Computed values

monoclinic MnCo₂Se₆ (manganese cobalt selenide) (space group C2/m, monoclinic), two-dimensional crystal, 1-layer slab; LDA; cleavage energy Ecl 0.44 J/m²
monoclinic La₂Ni₂O₅ (lanthanum nickel oxide) (space group C2/c, monoclinic); r²SCAN; a 7.824 Å; unit cell dimension b 7.762 Å; c 7.490 Å
Mg3Zr (space group P4/mmm), neutral Mg-on-Zr antisite, 32-atom cell, Zr-rich; r²SCAN-L (remark: doubtful: it includes the strain energy of another functional's geometry); E_f 0.24 eV
cubic elemental tantalum (space group Im3̄m, cubic), rhenium at a substitutional site, site fraction 1/32; HSEsol; electronic density of states near the Fermi level (within about 0.4 eV) 1.012 states/eV per atom
Li2MnSnSe4 (space group I-4), neutral Se vacancy, 32-atom cell, from the pure elements; PBEsol; E_f 1.79 eV
monoclinic ordered In₀.₁₂₅Al₀.₁₂₅Ga₀.₇₅Sb (space group Pm, monoclinic), middle dopant–dopant configuration; PBEsol; theoretical energy of the lowest unoccupied state relative to the highest occupied state 0.060 eV
trigonal V₁₀Ge₇ (vanadium germanide) (space group P3̄1m, trigonal), substitutional indium impurity at the germanium site (12-fold site), site fraction 1/14; PBEsol; ΔE_sub 1.78 eV
Cs3SO4F (space group P-43m), neutral O interstitial, 36-atom cell, from the pure elements; optPBE-vdW (remark: doubtful: it includes the strain energy of another functional's geometry); E_f 2.83 eV
InGaPAs (space group P2), neutral P vacancy (site 1 of 2), 24-atom cell; r²SCAN; mean outward NN displacement Δr around the defect -0.116 Å; max. displacement of host atoms 0.565 Å
tetragonal dimagnesium titanate, substitutional vanadium impurity at the magnesium site (6-fold site), site fraction 1/8; r²SCAN+D3(BJ); ΔE_sub 1.28 eV
Ca2RuSi2 (space group C2/m), (010) surface, 4.3 Å film; PBEsol; electronic density of states near the Fermi level (within about 0.2 eV) 0.737 states/eV per atom
rhombohedral Al1 B3 N4 (space group R3m, rhombohedral); PBEsol; formation energy -1.13 eV per atom
rhombohedral V-Cr compound V₃Cr₄ (space group R3̄, rhombohedral), substitutional manganese impurity at the chromium site (next to 8 Cr), site fraction 1/16; LDA (remark: doubtful: it includes the strain energy of another functional's geometry); ΔE_sub -0.22 eV
Ta3Nb2VC6 (space group C2/m), (010) surface, 9.3 Å film; r²SCAN+SOC (remark: doubtful: it includes the strain energy of another functional's geometry); γ_surf 3.31 J/m²
rhombohedral Ca₄IrO₆ (calcium iridium oxide) (space group R3̄c, rhombohedral), substitutional manganese impurity at the iridium site, site fraction 1/4; r²SCAN; ΔE_sub -3.89 eV
monoclinic C1 Ge4 Si11 (space group Cm, monoclinic), neutral carbon antisite on the silicon site (site 11 of 11), 32-atom supercell; mBEEF; electronic density of states near the Fermi level (within about 0.4 eV) 0.035 states/eV per atom
Y2ScAg (space group P4/mmm); r²SCAN; electronic density of states near the Fermi level (within about 0.4 eV) 1.392 states/eV per atom
Ca4Ni (space group R-3m), Co substituting for Ni, 1 in 7; PBEsol; electronic density of states near the Fermi level (within about 0.4 eV) 0.741 states/eV per atom
orthorhombic Nb-Ir compound Nb₈Ir (space group Fmmm, orthorhombic); r²SCAN; electronic density of states near the Fermi level (within about 0.4 eV) 0.837 states/eV per atom
V2MoCo (space group Fm-3m); r²SCAN; a 5.940 Å
tetragonal Ac1 B1 Li2 S4 (space group I4̄2m, tetragonal), (100) face, slab thickness = 12.6 Å; HSE06; ionisation energy 6.61 eV
orthorhombic Ba-Zr-Ca-Au compound Ba₇ZrCa₄Au₄ (space group Imm2, orthorhombic), well-separated dopants; HSE06 (remark: doubtful: it includes the strain energy of another functional's geometry); E_int of the pair (< 0 for attraction) -0.135 eV
tetragonal Nb-Pd-Zn compound NbPd₁₄Zn (space group P4/mmm, tetragonal), neutral palladium vacancy (site 4 of 5), relative to the pure elements, supercell of 32 atoms; r²SCAN+D3(BJ)-ATM; E_f 1.32 eV
orthorhombic ZrPdSb (zirconium palladium antimonide) (space group Pnma, orthorhombic), (001) face, slab thickness = 4.0 Å; HISS; theoretical band-gap energy 0.00 eV
tetragonal Ta₄AlGe (tantalum aluminum germanide) (space group I422, tetragonal), (100) face, slab thickness = 12.5 Å; r²SCAN; electronic density of states near the Fermi level (within about 0.2 eV) 0.641 states/eV per atom
Sr6PtBi2 (space group P-62m), (10-10) surface, 15.2 Å film; PET-OMat-S (machine-learned potential); γ_surf 0.34 J/m²
monoclinic Cd₅ZnS₆ (cadmium zinc sulfide) (space group Pm, monoclinic), neutral sulfur vacancy (site 4 of 6), 24-atom supercell; r²SCAN; mean outward NN displacement Δr around the defect -0.035 Å; max. displacement of host atoms 0.651 Å
tetragonal SrCuGaN (strontium copper gallium nitride) (space group P4/nmm, tetragonal), (100) face, slab thickness = 15.0 Å; r²SCAN; γ_surf 1.04 J/m²
LaIr2GeSi (space group I4mm), (100) surface, 4.1 Å film; HISS (remark: doubtful: it includes the strain energy of another functional's geometry); γ_surf 1.92 J/m²
rhombohedral MgSc₂O (magnesium scandium oxide) (space group R3m, rhombohedral); optB86b-vdW (remark: doubtful: it includes the strain energy of another functional's geometry); formation energy -1.57 eV per atom
hexagonal Ca-Pd-In-Sn compound Ca₃PdIn₃Sn₂ (space group P6̄2m, hexagonal); PBEsol; C33 87.58 GPa; C44 44.38 GPa; Voigt-Reuss-Hill Poisson ratio ν_VRH 0.250; longitudinal wave speed cL in a polycrystal 4.033 km/s; vt (polycrystal) 2.329 km/s; elastic-constant Debye temperature TD 264.7 K
NaZn2GaO4 (space group I-42m); LDA; volume per atom 11.9 Å^3/atom